LAK on r²SCAN geometries predicts that an O atom (bonded to 1 In, 1 Ga and 1 Zn; to 2 In, 1 Ga and 1 Zn without the defect; 1.90 Å from the defect) at interstitial H (charge -1; as a hydroxyl; nearest metals Ga at 2.3 Å, In at 2.6 Å, Zn at 3.0 Å, Ga at 3.1 Å and In at 3.1 Å) in amorphous InGaZnO₄ with a low mass density of 4.75 g cm⁻³ (remark: such values missed their lab check; a learned potential made the glass; metals trap two of the electrons, and in HSE06 such forms are almost never as stable as charge +1) has a C_Q (e²qQ/h) of ¹⁷O of -3.48 MHz.